ωB97M-V//ωB97X-D3(BJ) gives the gas-phase dissociation Hf(NEt2) → Hf + NEt2 (remark: not checked against measurements; an atom's spin-orbit lowering may be too small) a bond dissociation energy at 0 K of 3.82 eV.

PBE0-D3(BJ)//ωB97X-D3(BJ) gives the gas-phase dissociation SiH2(NEt2) → SiH(NEt2) + H (remark: not checked against measurements) a bond dissociation energy at 0 K of 2.22 eV.